| compound | space group | functional | result |
|---|---|---|---|
| TlBaScBr6 | Pc, no. 7 | r²SCAN+rVV10 | pressure derivative of the average refractive index (dn/dP) 51.72 10⁻³ per GPa; maximum stress-optic coefficient 19.19 per TPa; maximum acousto-optical figure of merit n⁶p²/(ρv³) for longitudinal sound waves 117.8 10⁻¹⁵ s³/kg; max. Brillouin FOM (n⁷p²/ρv) 871.4 10⁻⁹ m² s/kg |
| ZnIn2I4 | P21, no. 4 | r²SCAN+rVV10 | pressure derivative of the average refractive index (dn/dP) 124.46 10⁻³ per GPa; maximum acousto-optical figure of merit n⁶p²/(ρv³) for longitudinal sound waves 617.8 10⁻¹⁵ s³/kg; max. Brillouin FOM (n⁷p²/ρv) 6061.3 10⁻⁹ m² s/kg |
| KBO2 | R-3c, no. 167 | r²SCAN+rVV10 | pressure derivative of the average refractive index (dn/dP) 9.58 10⁻³ per GPa; maximum stress-optic coefficient 6.4 per TPa; maximum acousto-optical figure of merit n⁶p²/(ρv³) for longitudinal sound waves 3.87 10⁻¹⁵ s³/kg; max. Brillouin FOM (n⁷p²/ρv) 116.4 10⁻⁹ m² s/kg |
| Cs2GeCl4 | Cmcm, no. 63 | r²SCAN+rVV10 | pressure derivative of the average refractive index (dn/dP) 93.50 10⁻³ per GPa; maximum stress-optic coefficient 94.35 per TPa; maximum acousto-optical figure of merit n⁶p²/(ρv³) for longitudinal sound waves 449.3 10⁻¹⁵ s³/kg; max. Brillouin FOM (n⁷p²/ρv) 5797.4 10⁻⁹ m² s/kg |
| NaInSe2 | R-3m, no. 166 | r²SCAN+rVV10 | pressure derivative of the average refractive index (dn/dP) 1.75 10⁻³ per GPa; maximum stress-optic coefficient 12.05 per TPa; maximum acousto-optical figure of merit n⁶p²/(ρv³) for longitudinal sound waves 12.66 10⁻¹⁵ s³/kg; max. Brillouin FOM (n⁷p²/ρv) 180 10⁻⁹ m² s/kg |
| CaLa2Te4 | I-42d | r²SCAN+rVV10 | pressure derivative of the average refractive index (dn/dP) 28.72 10⁻³ per GPa; maximum stress-optic coefficient 19.9 per TPa; maximum acousto-optical figure of merit n⁶p²/(ρv³) for longitudinal sound waves 65.14 10⁻¹⁵ s³/kg; max. Brillouin FOM (n⁷p²/ρv) 1855 10⁻⁹ m² s/kg |
| Rb2TiO3 | Cmce | r²SCAN+rVV10 | pressure derivative of the average refractive index (dn/dP) 11.66 10⁻³ per GPa; maximum stress-optic coefficient 5.7 per TPa; maximum acousto-optical figure of merit n⁶p²/(ρv³) for longitudinal sound waves 5.57 10⁻¹⁵ s³/kg; max. Brillouin FOM (n⁷p²/ρv) 138.1 10⁻⁹ m² s/kg |
| KZnP | P63/mmc, no. 194 | r²SCAN+rVV10 | pressure derivative of the average refractive index (dn/dP) -2.79 10⁻³ per GPa; maximum stress-optic coefficient 18.04 per TPa; maximum acousto-optical figure of merit n⁶p²/(ρv³) for longitudinal sound waves 17.66 10⁻¹⁵ s³/kg; max. Brillouin FOM (n⁷p²/ρv) 166 10⁻⁹ m² s/kg |